Compound	Space group	Case	Method	Remark	Result
amorphous indium gallium zinc oxide with an atomic ratio of In:Ga:Zn = 4:1:1	-	O atom (bonded to 2 In and 1 Ga; 2.85 Å from the defect) at an O vacancy holding one H (charge +1; as H on metal; the missing O was bonded to 4 In; nearest metals In at 2.0 Å, In at 2.1 Å, In at 2.2 Å, In at 2.8 Å and In at 3.7 Å)	LAK on r2SCAN geometries	such values missed their lab check; a learned potential made the glass	¹⁷O NMR quadrupolar coupling parameter C_Q 2.47 MHz
wurtzite zinc oxide	P63mc, No. 186	Li_Zn–V_O, charge +1, atom: Li with 3 O at 1.87 to 1.88 Å, part of the defect	r2SCAN ΔSCF	such values missed their lab check, which had only other elements	Li 1s BE shift referenced to the lithium-on-zinc defect with charge -1 1.26 eV; initial-state contribution to the Li 1s core-level shift relative to substitutional Li on the Zn site in charge state -1 1.25 eV; final-state component of the Li 1s CLS (vs. Li_Zn with q = -1) 0.01 eV
amorphous Hf2Si2O5N2	-	reaction Si-N + H2O → Si-OH + H-N of one molecule with one Si-N bond, at one 1.7 Å bond picked as typical, with the attacked Si bonded to 2 O and 2 N, and the leaving N to 3 Si at angles of 122° and 123° to the bond	transition-state theory on r2SCAN+rVV10	not checked against measurements; a learned potential made the glass; other bonds change too; may be several orders of magnitude too high; the search is unsure in glasses with a metal; the highest of 2 saddles; includes the molecule's move from another atom, where it may react more easily; rough, as the saddle's unstable mode wasn't resolved; the attacked bond doesn't fully break; a higher saddle may lie on the way; no tunnelling or back reaction	log10 of the first-order rate constant in s⁻¹ at 25 °C for a molecule adjacent to the bond -33.6
amorphous Ga-Zn oxide (Ga:Zn = 5:1)	-	O atom (bonded to 2 Ga and 1 Zn; to 3 Ga without the defect; 2.91 Å from the defect) at an O vacancy holding one H (charge +1; as H on metal; the missing O was bonded to 3 Ga; nearest metals Ga at 1.8 Å, Ga at 2.0 Å, Ga at 2.0 Å, Zn at 3.2 Å and Ga at 3.4 Å)	r2SCAN	not checked against measurements; a learned potential made the glass; includes a lasting rearrangement of the glass; without the cell's charged background, about 0.2 eV higher per unit of positive charge; with the core hole its sign may differ	initial-state O 1s core-level binding energy shift relative to the O average in the defect-free film -0.41 eV; initial-state O 1s core-level binding energy shift relative to the same atom in the defect-free structure -0.03 eV
electron-induced dipolar dissociation of gaseous TaH2F into F⁻ and TaH2⁺	-	-	r2SCAN-D4//ωB97X-D3(BJ)	not checked against measurements	thermochemical threshold E_th(0 K) 11.08 eV
sinoite (disilicon dinitride oxide)	-	H_i, charge 0, spin 1/2, about Cs symmetry, nucleus: N with 3 Si at 1.72 to 1.73 Å, 2.55 Å from the atom with the most spin, mean of 2 alike	r2SCAN on HSE06 geometries	this charge is never the stable one	¹⁴N quadrupole coupling constant e²qQ/h -2.12 MHz; net unpaired spin inside the atomic Voronoi polyhedron 0.035 electrons
S at the Cu Σ3 (112)[1-10] symmetric tilt GB (fcc)	-	one solute per 0.63 nm² of boundary area	r2SCAN	not checked against measurements	ΔE_seg,FS from substitutional bulk Cu, solute in as-cleaved position, negative if bound -2.23 eV
zinc-blende gallium arsenide	F-43m, No. 216	Mo_Ga, charge state +1, 2 unpaired electrons, free-carrier scattering neglected	HSE06 (partly with r2SCAN force constants) + T-matrix and Boltzmann transport	the same calculation in r2SCAN missed its lab check on dopants that give free carriers; the defect's scattering is probably a little low; leaves out scattering by the defect's spin or reorientation; from a small supercell, whose images affect the defect strongly	defect density required to reduce the lattice thermal conductivity by 10% at 300 K 2.4e+19 cm^-3; defect density required to reduce the lattice thermal conductivity by 50% at 300 K 3.6e+20 cm^-3
p(2×2) buckled-dimer reconstruction of clean Si(100)	-	band of the antisymmetric C-H stretch of CH3 bonded to C (mixed with the antisymmetric C-H stretch of CH3 bonded to N; 8 modes per cell) at the reacting site after the step Hf(NEtMe)4 → Hf(NEtMe)3* + NEtMe*, simulation cell of 1.2 nm²	r2SCAN+rVV10	not checked against measurements; this method's intensities are noisy on Si and Ge, and weak ones by twofold or more; the product may have lower forms	out-of-plane IR intensity per cell 33 km/mol
low-cristobalite SiO2(101) (single-silanol coverage: 4.9 nm⁻²)	-	band of the O-H stretch of OH bonded to Si (one mode per cell) at the reacting site after the step O-SiH2I* + H2O → O-SiH2(OH)* + HI (earlier: SiH2I2 binds at O-H and loses I as HI), simulation cell of 1.6 nm²	rev-vdW-DF2	such values missed their lab check in r2SCAN+rVV10; the product may have lower forms	harmonic vibrational wavenumber ν̃ 3630 cm^-1
O-vacancy complex with 2 N in place of 2 neighboring O, near the interface between amorphous Al2O3 and the amorphous InGaZnO4 beneath it	-	in the amorphous InGaZnO4, 0.2 Å away from interface 1	HISS	one site in one model; one charge is only metastable; the same calculation in HSE06 missed its lab check	(0/-1) charge transition level above the VBM of amorphous InGaZnO4 4.52 eV; (0/-2) charge transition level above the VBM of amorphous InGaZnO4 4.09 eV; (-1/-2) charge transition level above the VBM of amorphous InGaZnO4 3.67 eV
clean Ge(001) 2×1	-	reaction SiHCl3(g) → SiCl3* + H* (dissociative adsorption) at the two atoms of one dimer (bare Ge and bare Ge), surface supercell of 2.56 nm²	r2SCAN+rVV10	-	zero-point energy correction to the activation energy from the adsorbed state -0.05 eV; difference in zero-point energy between the transition state and the separated reactants -0.04 eV; zero-point vibrational energy (ZPVE) correction to the adsorption energy of the reactant before it reacts 0.01 eV; change in the product's energy relative to the separated reactants on including ZPE -0.01 eV